formula; symmetry; functional; result
orthorhombic Sc6MgRh5; Immm, #71; r2SCAN meta-GGA; "absorptive part of the interband relative permittivity at 0.5 eV 84; absorptive part of the interband relative permittivity at 0.75 eV 95; absorptive part of the interband relative permittivity at 1 eV 43; absorptive part of the interband relative permittivity at 1.25 eV 22; absorptive part of the interband relative permittivity at 1.5 eV 15; absorptive part of the interband relative permittivity at 2 eV 9.8"
Sc6InAs2Se3; C2/m; r2SCAN meta-GGA; calculated band-gap energy 0.00 eV
tetragonal CaIrAl6; P4/mmm, #123; r2SCAN meta-GGA; atomic volume 19.2 Å³/atom
monoclinic NaMg3(HAsO4)2(AsO4); C2/c, #15; r2SCAN meta-GGA; "shortest H–O distance 1.07 angstrom; shortest As–O distance 1.67 angstrom; shortest Mg–O distance 2.04 angstrom; shortest Na–O distance 2.32 angstrom"
monoclinic In2V2O7; Cm, #8; r2SCAN+U; "In 5s orbital occupancy per atom 0.5; centre of gravity of the occupied In 5s states with respect to the top of the valence band -6.97 eV; In 5p orbital occupancy per atom 0.7; centre of gravity of the occupied In 5p states with respect to the top of the valence band -5.40 eV; V 3d orbital occupancy per atom 3.0; centre of gravity of the occupied V 3d states with respect to the top of the valence band -4.02 eV"
rhombohedral Ti5Sn2C3; R-3m, #166; r2SCAN meta-GGA; "stiffness matrix element C11 324 GPa; stiffness matrix element C12 92.7 GPa; stiffness matrix element C13 77.4 GPa; stiffness matrix element C33 304 GPa; stiffness matrix element C44 111 GPa; stiffness matrix element C14 0.3 GPa"
monoclinic Ca5Mn4O9; Cm, #8; r2SCAN+U; "stiffness matrix element C44 59.8 GPa; stiffness matrix element C55 65.7 GPa; stiffness matrix element C66 75.2 GPa; stiffness matrix element C15 -8.9 GPa; stiffness matrix element C25 13.5 GPa; stiffness matrix element C35 -4.2 GPa"
Zr7Ir2Te2; Imm2; r2SCAN meta-GGA; atomic volume 22.2 Å³/atom
triclinic SiH2SeS; P1, #1; r2SCAN+rVV10; atomic volume 18.1 Å³/atom
hexagonal LaPd6Sb4; P-6m2, #187; r2SCAN meta-GGA; "unscreened intraband plasma energy 3.60 eV; minimum unscreened plasma energy over polarizations 3.14 eV; energy of the lowest plasmon mode 14.53 eV; LSPR quality factor −ε′/ε″ (λ = 633 nm) 0.22; solar absorptance of an opaque sample 42 %; visible transmittance T_vis at a film thickness of 10 nm 37 %"
cubic Tm4RhIn; F-43m, #216; r2SCAN meta-GGA; "unscreened intraband plasma energy 1.08 eV; energy of the lowest plasmon mode 13.03 eV; LSPR quality factor −ε′/ε″ (λ = 633 nm) 0.05; solar absorptance of an opaque sample 43 %; visible transmittance T_vis at a film thickness of 10 nm 27 %; absorptive part ε2 of the interband dielectric function averaged from 800 to 2500 nm 43"
triclinic C16H14CuI2N2O5; P-1, #2; r2SCAN+rVV10; "shortest H–O distance 0.98 angstrom; shortest H–C distance 1.08 angstrom; shortest C–O distance 1.24 angstrom; shortest N–C distance 1.32 angstrom; nearest-neighbour spacing d(C–C) 1.36 angstrom; shortest Cu–O distance 1.95 angstrom"
triclinic ZnAs; P-1, #2; r2SCAN meta-GGA; "electric field gradient Vzz at Zn 9.92 ×10²¹ V/m²; electric field gradient asymmetry η at the zinc nucleus 0.14; magnitude of the Zn quadrupole coupling constant 29.3 MHz; highest NQR transition frequency for Zn 8.75 MHz; electric field gradient Vzz at As 22.8 ×10²¹ V/m²; electric field gradient asymmetry η at the arsenic nucleus 0.17"
monoclinic KTl2PaS4; P2/m, #10; r2SCAN shifted to the HSE06 gap with spin–orbit coupling; "n (λ = 589 nm, E nearly ⊥ bc) 2.60; RI at 589 nm (along b) 2.79; refractive index (589 nm, 7° from c) 3.10"
tetragonal La5PdTe4; I4/mmm, #139; r2SCAN+rVV10; "Te 5s orbital occupancy per atom 1.6; centre of gravity of the occupied Te 5s states with respect to the Fermi energy -12.14 eV; Te 5p orbital occupancy per atom 4.4; centre of gravity of the occupied Te 5p states with respect to the Fermi energy -3.88 eV"
C5H7Cl4N2Sb; P21/c; r2SCAN+rVV10; "mean net atomic charge of Sb from Bader analysis 1.67 e; mean net atomic charge of C from Bader analysis 0.31 e; mean net atomic charge of N from Bader analysis -1.33 e; mean net atomic charge of H from Bader analysis 0.28 e; mean net atomic charge of Cl from Bader analysis -0.63 e"